Computed values

r2SCAN+rVV10 on r2SCAN geometries run on Cl-terminated Si₀.₅Ge₀.₅(100)-(2×1) (one Cl per dimer atom), one impact of a neutral 15 eV Ar atom, incident along the normal, aimed at a point 0.1 Å from the highest Si atom, on a line that passes 0.64 Å from Cl 1.9 Å above the top and 0.10 Å from Si at the top, slab at 0 K (remark: not checked against measurements; a longer run might end differently; one trajectory, not a mean) finished: permanent energy change of the relaxed substrate and any sputtered or scattered species at rest, referenced to the unbombarded substrate and free projectile = 3.16 eV